{"compound": "monoclinic CsAu(OH)2", "space_group": "C2", "method": "DFT-r2SCAN", "theoretical band gap [eV]": 3.39}
{"compound": "tetragonal Gd2NF3", "space_group": "P-4m2", "method": "DFT-r2SCAN", "density [g/cm³]": 7.43, "energy above competing phases [meV/atom]": 81, "cohesive energy [eV/atom]": 6.04}
{"compound": "orthorhombic Zn14As2S17", "space_group": "Amm2", "method": "r2SCAN+rVV10", "net moment [μB per atom]": 0.00}
{"compound": "Li4Cu2SbAs", "space_group": "I-42d", "method": "DFT-r2SCAN", "mean electron mass [electron masses]": 0.39}
{"compound": "InMo6S8", "space_group": "R-3", "method": "DFT-r2SCAN", "volume [Å³ per atom]": 18.6}
{"compound": "tetragonal lead chloride iodide", "space_group": "P4/nmm", "method": "DFT-HSE06", "theoretical least direct gap [eV]": 3.50}
{"compound": "Ni2CrSbO6", "space_group": "R3", "method": "r2SCAN+U", "net moment [μB per atom]": 0.10}
{"compound": "rhombohedral KBiTe2 (potassium bismuth telluride)", "space_group": "R-3m", "method": "DFT-HSE06", "theoretical band gap [eV]": 1.62}